Computed values

According to evGW0@r²SCAN, the (010) surface plane of IrPTe (Pca2₁) (6.1 Å thick) has a calculated band gap of 1.70 eV. According to r2SCAN, AlZnZr₂ (Amm2) has an energy of formation of -0.40 eV/atom. At the r²SCAN+SOC level, a neutral Ag vacancy in PtAgF6 (P-31c) (48-atom cell, from the pure elements) shows a defect formation energy of 2.80 eV. At the HSE06 level, Mo₂O₃ (R-3c) shows a density of states within about 0.4 eV of the Fermi level of 0.113 states/eV per atom. According to r2SCAN, Sn-site Al (5-fold site) in Au₈Ba₃Sn₃ (P-1) (site fraction 1/6) has a lattice constant a of 4.675 Å, a lattice constant b of 9.115 Å, a lattice constant c of 9.534 Å, a mean distance from the doped site to its 5 nearest neighbours of 2.632 Å and a change in volume per atom of -1.003 %. According to HSE06, Ru₄Ti₃Zn (R-3m) (remark: doubtful: it includes the strain energy of another functional's geometry) has an energy of formation of -0.78 eV/atom. According to PBEsol, CoNi2Cu2Al5 (P4mm) has a density of states within about 0.2 eV of the Fermi level of 0.340 states/eV per atom and a largest spin moment on one atom of 0.455 μB. According to HSE12s, the (11-20) surface plane of Cu₂MgPdSc₄ (R-3m) (9.3 Å thick) (remark: doubtful: it includes the strain energy of another functional's geometry) has a surface energy of 1.22 J/m2. According to HSE03, the (100) surface of KNa2VO4 (I-42m) (8.6 Å film) has a calculated smallest direct gap of 4.588 eV. According to PBEsol, Pt₂RhZn₃ (P4/mmm) (remark: without LO-TO splitting) has a top optical phonon of 228 cm-1. At the mBEEF level, AsIrZr (Imm2) (remark: doubtful: it includes the strain energy of another functional's geometry) shows an energy of formation of -1.03 eV/atom. At the HSE06 level, the (110) surface plane of AlAuS₂ (P2/c) (15.7 Å thick) shows an ionization energy of 6.77 eV. According to r²SCAN+D3(BJ), Cu-site Ir in C₂CuN₃ (Cmcm) (16.7% Ir doping) has a net spin moment of the cell of 2 μB and a largest spin moment on one atom of 0.914 μB. At the LDA level, the (010) surface plane of PSc₃Te (P2₁/m) (7.8 Å thick) (remark: doubtful: it includes the strain energy of another functional's geometry) shows a surface energy of 1.49 J/m2. At the r2SCAN level, AlAs₃Sc₄Se₃ (Pmm2) shows a shear modulus (Hill average) of 9.05 GPa, a Young's modulus (Hill average) of 25.00 GPa, an energy of mixing from Al5As3Se3 and Sc5As3Se3 in the Pmm2 structure of 5.281 meV/atom, a Poisson's ratio (Hill average) of 0.380, a longitudinal speed of sound in a polycrystal of 3.644 km/s and a transverse speed of sound in a polycrystal of 1.601 km/s. According to PBEsol, NiPd7Cu2Ag2 (P1) has a mean distance from Ni to its 12 nearest neighbours of 2.680 Å.